Calculated properties

r2SCAN with HSE06 band edges predicts that a missing oxygen atom in BaHf(BO3)2 (R-3c) (remark: further charges may be stable) has a zero-phonon line for electron capture in charge state +1 of 3.42 eV, a reorganisation energy λ for electron capture by a centre of charge +1 of 1.58 eV, a mean phonon energy E_ph for capture of an electron by the +1 charge state of 76 meV, a classical electron capture barrier for charge state +1 of 0.53 eV, a PL peak position for radiative electron capture by the +1 charge state of 1.84 eV and a FWHM at room temperature of the luminescence from electron capture by a centre of charge +1 of 0.86 eV. r2SCAN+rVV10 with HSE06 band edges gives interstitial Mo in ZrMo2O8 (C2/m) (remark: further charges may be stable) a zero-phonon line for electron capture in charge state +5 of 2.30 eV, a reorganisation energy λ for electron capture by a centre of charge +5 of 1.50 eV, a mean phonon energy E_ph for capture of an electron by the +5 charge state of 31 meV, a lower-bound estimate of the Huang–Rhys parameter S for electron trapping in charge state +5 of 47.7, a classical electron capture barrier for charge state +5 of 0.10 eV and a PL peak position for radiative electron capture by the +5 charge state of 0.79 eV.